Computed values

According to r2SCAN, an O atom (bonded to 2 In, 1 Ga and 1 Zn; to 1 In, 1 Ga and 2 Zn without the defect; 2.80 Å from the defect) at interstitial H (charge +1; as a hydroxyl; nearest metals Zn at 2.4 Å, Zn at 2.5 Å, Zn at 2.6 Å, In at 2.7 Å and Zn at 2.9 Å) in glassy InGaZnO<sub>4</sub> (remark: not checked against measurements; a learned potential made the glass; includes a lasting rearrangement of the glass; without the cell's charged background, about 0.2 eV higher per unit of positive charge; with the core hole its sign may differ) has an initial-state contribution to the O 1s binding energy shift from the average over O atoms in the defect-free film of 0.47 eV and an initial-state ΔBE(O 1s) vs. the same atom without the defect of 0.30 eV.